HSE06 on r²SCAN geometries (VASP) predicts that Tl on Si's site at the intrinsic stacking fault on (111) in Si (Fd3̄m) (charge -1) (remark: not checked against measurements) has a segregation energy (on the site nearest the fault plane, negative if bound) of -0.113 eV.